With DFT (PBEsol), we obtain for Ti5Ta4Pt (P4/mmm) a cell volume per atom of 16.5 A^3/atom.
Calculations on D022 ZrAl3 (I4/mmm) with PET-OMat-S (machine-learned potential) yield a GH of 84.33 GPa, a VRH Young's modulus of 197.5 GPa, an elastic constant C11 of 196.4 GPa, an elastic constant C12 of 81.43 GPa, an elastic constant C13 of 38.03 GPa and an elastic constant C33 of 196.2 GPa. As measured, ZrAl3 (tetragonal, I4/mmm) has a Young's modulus of 196 GPa.
With DFT (r2SCAN), we obtain for Hf2TaCo9 (R-3m) an average DOS within approximately ±0.4 eV of the Fermi level of 1.313 states/eV per atom.
With DFT (PBEsol), we obtain for MgAsP (C222) (+2.25% shear strain between [001] and [010]) a threshold energy for strong absorption (10 per micrometer) of 1.968 eV, a reflectance at 589 nm of 40.20 %, a n at 589 nm of 4.371, an imaginary part of the refractive index at 589 nm of 0.623, a n at 193 nm of 1.215 and an imaginary part of the refractive index at 193 nm of 2.436.
With hybrid DFT (HSE06), we obtain for MgLiCuSiSTe3 (P1) a cell volume per atom of 26.2 A^3/atom.
With hybrid DFT (HSE06), we obtain for Ti3Pt (Pm-3m) an average DOS within approximately ±0.2 eV of the Fermi level of 0.706 states/eV per atom and an average Fermi velocity of 2.821 10⁵ m/s.
Calculations on SrCaAu2Ga2 (P-3m1) with DFT (r2SCAN) yield an a-axis length of 4.562 Å, a lattice constant c of 7.730 Å, a mass per unit volume of 7.880 g/cm^3, an average nearest-neighbor distance of 2.846 Å, a d_min(Ca–first shell) of 3.133 Å and a d_max from Ca to its first coordination shell of 3.135 Å.
With MACE-MPA-0 (machine-learned potential), we obtain for Nb2Fe3Pt3 (Pmmm) a cell volume per atom of 14.4 A^3/atom.
With DFT (r2SCAN), we obtain for CsGeSb (P6_3mc) a mass per unit volume of 4.944 g/cm^3, an average nearest-neighbor distance of 3.084 Å, an a-axis length of 4.249 Å, a lattice constant c of 14.06 Å and a mean Ge-site bond distance (CN = 3) of 2.765 Å.
With DFT (PBEsol), we obtain for anti-ThCr2Si2-type Dy2BiO2 (pressure: 2.5 GPa) a total magnetic moment per atom of 1.97 μB per atom.
Calculations on RbNaPb2P2 (P3m1) with PET-OMat-S (machine-learned potential) (remark: without LO-TO splitting) yield a highest-frequency Γ mode without LO–TO splitting of 268 1/cm.
With SOGGA, we obtain for C20H16Br4FeS8Se8 (P-1) (uniaxial [010] strain of +1%) an average DOS within approximately ±0.4 eV of the Fermi level of 0.128 states/eV per atom, an electron spin polarization in an energy window around EF of -43.46 % and a largest single-site spin moment (m_max) of 3.611 μ_B.
Calculations on Ag2HgSnSTe3 (Cm) with GW (G0W0 from r2SCAN) (remark: doubtful) yield a theoretical bandgap energy of 0.20 eV.
With DFT (PBEsol), we obtain for MnRe7B8 (Cm) (at the lattice parameters of MnFe7B8) an average nearest-neighbor distance of 1.883 Å and a mean Re-site bond distance (CN = 7) of 2.142 Å.
With PET-OMat-S (machine-learned potential), we obtain for rock-salt BaO (Fm-3m) a cell volume per atom of 22.1 A^3/atom.
Calculations on AuPF6 (F-43m) with DFT (PBEsol) (remark: doubtful) yield a hole eff. mass (directional harmonic avg.) of 3.342 m₀.